scalar-relativistic PBE0 run on single gas-phase pair of neutral Ne and Ag atoms, lowest-lying state found, central collision (b = 0), energy in the centre-of-mass frame (remark: not checked against measurements) finished: distance of closest approach (at 1 eV) = 2.042 Å, distance of closest approach (at 3 eV) = 1.752 Å, distance of closest approach (at 10 eV) = 1.464 Å, distance of closest approach (at 30 eV) = 1.217 Å, distance of closest approach (at 100 eV) = 0.944 Å, distance of closest approach (at 300 eV) = 0.705 Å
r²SCAN run on amorphous Ga2O3, Ga atom (with a share of the trapped electrons; neighbours O at 1.86, 1.88 and 1.92 Å; nearest metal Ga at 2.41 Å; 4.73 Å from the defect) at interstitial H (charge -1; as a hydroxyl; nearest metals Ga at 2.4 Å, Ga at 2.5 Å, Ga at 2.5 Å, Ga at 2.6 Å and Ga at 2.9 Å) (remark: not checked against measurements; a learned potential made the glass; metals trap two of the electrons, and in HSE06 such forms are almost never as stable as charge +1; without the cell's charged background, about 0.2 eV higher per unit of positive charge; with the core hole its sign may differ) finished: initial-state Ga 1s binding-energy shift (relative to its element's mean in the defect-free film) = 0.03 eV, initial-state Ga 1s binding-energy shift (relative to the same atom without the defect) = -0.18 eV
r²SCAN run on AlN in P63mc, wurtzite structure, in shear on (11-22) along [-1-123], other stresses relaxed finished: shear modulus (at small strain) = 141 GPa
scalar-relativistic LDA run on single gas-phase pair of neutral Cs and Re atoms, lowest electronic state found, classical scattering, repulsive part of the potential, vs. center-of-mass energy (remark: not checked against measurements) finished: momentum-transfer cross section (at 100 eV) = 5.76 Å², momentum-transfer cross section (at 300 eV) = 3.78 Å², momentum-transfer cross section (at 1000 eV) = 2.18 Å², momentum-transfer cross section (at 3000 eV) = 1.23 Å²
ωB97M-V/SMD//B3LYP-D4 with no outer waters run on [MnF2(H2O)4]⁺ in aqueous solution, octahedral environment, total spin 2 finished: HOMO energy = -11.036 eV, LUMO energy (may be a diffuse state) = -1.265 eV, continuum solvation energy = -327.1 kJ/mol, dipole moment (about the center of mass) = 4.85 D
GGA-PBEsol run on body-centered cubic tantalum, Re(Ta) (remark: this method missed its lab check) finished: change in formation energy at a hydrostatic volume change of -1.5% = -77 meV, change in formation energy at a hydrostatic volume change of +1.5% = 76 meV, change in formation energy at -2% biaxial strain in the (110) plane = -96 meV, change in formation energy at +2% biaxial strain in the (110) plane = 96 meV, change in formation energy at -1% strain under uniaxial stress along [100] = -12 meV, change in formation energy at +1% strain under uniaxial stress along [100] = 15 meV
harmonic transition-state theory on rev-vdW-DF2 run on the reaction SiClCH2CHCH2* → SiCH2CHCH2* + Cl* on Ni/Si-terminated NiSi(111) (remark: this method missed its lab check on barriers; a pose that displaces a surface atom is lower) finished: log10 of the backward rate constant in s⁻¹ (300 °C, per site at unit coverages) = 8.6
RPBE//rev-vdW-DF2 run on the reaction AlH3(N(CH3)3)* → AlH3* + N(CH3)3* on Al-terminated RuAl(100) precovered with 14.9 Al per nm², 1.07 nm² cell (remark: a bond is so stretched that an adsorbate may be little more than its pieces; an adsorbed state may be short-lived; the barrier may be far too high, as the path may not begin at the reactant's lowest pose; the layer is metastable; only an estimate, as no saddle converged) finished: activation barrier from the adsorbed reactant = 0.47 eV
HSE run on 4H-SiC in P63mc, interstitial Co, net spin 2 μB at charge +1 and 1 μB at charge 0, in a metastable form at charge +1 (remark: one charge is never the lowest (negative U)) finished: mass-weighted displacement ΔQ between the charge states (+1/0) = 2.05 amu^½ Å, largest displacement of an atom between the charge states (+1/0) = 0.23 Å
r²SCAN run on low-density a-InGaZnO4 (5.24 g/cm³) with interstitial F, fluoride site in the -1 state, F–cation distances 2.11 Å (Ga), 2.17 Å (In), 2.25 Å (In), E_F at the CB edge, vs. ½F2 (remark: a learned potential made the glass; not checked against measurements; one site in one model) finished: formation energy (charge -1) = -2.95 eV
HSE06-D3(BJ)//r²SCAN+rVV10 run on clean Si(001)-(2×1), reaction SiH3CH3(g) → SiH2CH3* + H* (dissociative adsorption; SiH2CH3 goes to the As atom and H to the Si atom) at the two atoms of one dimer (bare Si and bare As), periodic surface cell, 2.36 nm² (remark: not checked against measurements; its electronic state is in doubt) finished: adsorption energy before reaction (negative if bound) = -0.65 eV, reaction energy (from the separated reactants to the product) = -1.52 eV
r²SCAN+rVV10 run on shorted MIM capacitor with Mo(110) electrodes and a tetragonal (P42/nmc) HfO2(100) dielectric, 8 cation planes thick, clamped to the polar phase's lattice, pseudocubic indices, fourfold axis in the plane along the polar phase's long axis, bcc Mo strained to fit the film, abrupt single-domain model (remark: not checked against measurements) finished: lower principal strain of the electrode to fit the film (positive if tensile) = 0.3 %, higher principal strain of the electrode to fit the film (positive if tensile) = 2.1 %